DFT results

optB88-vdW//rev-vdW-DF2 gives the reaction IrCp(CO)2* → Ir(cyclo[CCHCHCHCH])(CO)2* + H* on Ir(111) precovered with 5.6 NH per nm² (slab area 1.61 × 10⁻¹⁴ cm² per cell) (remark: the same calculation in rev-vdW-DF2 missed its lab check on clean surfaces' barriers; the layer has a lower arrangement that the search missed; counts from the reactant's rearranged layer; the top may be too high, as its layer is in a higher form than the reactant's; the search may have missed a lower arrangement of the layer) an energy of the transition state relative to the gas-phase reactant of -0.99 eV.

transition-state theory with Eckart tunneling on PW6B95-D3(BJ)//ωB97X-D3(BJ) gives the homogeneous gas-phase protolytic reaction between SiH₂ClOH and H₂O producing SiH₂(OH)₂ and HCl (remark: the same calculation in ωB97M-V missed its lab check on rates) a log10 of the rate constant in cm³ molecule⁻¹ s⁻¹ (100 °C, high-pressure limit) of -23.6, a log10 of the rate constant in cm³ molecule⁻¹ s⁻¹ (200 °C, high-pressure limit) of -21.5, a log10 of the rate constant in cm³ molecule⁻¹ s⁻¹ (300 °C, high-pressure limit) of -20.2 and a log10 of the rate constant in cm³ molecule⁻¹ s⁻¹ (400 °C, high-pressure limit) of -19.2.

r²SCAN+rVV10 predicts that an N atom (in C2H8NSi; bonded to 2 C and Si) of reacted SiH3(NMe2) (split into C2H8FNSi (with F from the slab, with no bond to the surface) and H (on Si)) on 2×1-reconstructed Si(100) slab with both atoms of every dimer singly F-terminated (coverage = 0.85/nm2) (remark: other products may be lower) has a bond length N-C of 1.45 Å, a bond length N-Si of 1.69 Å and a height above the adsorbate-free surface's top heavy atom of 2.1 Å.

PBEsol on HSE06 geometries predicts that the phosphorus–phosphorus complex (P_Ge–P_Si) in zincblende SiGe (an ordered alloy, charge +1, spin 1/2, about C3v symmetry, nucleus: Ge with 4 Si at 2.40 Å, 6.19 Å from the atom with the most spin, mean of 3 alike) has a net spin on the atom (in its Voronoi cell) of 0.018 electrons.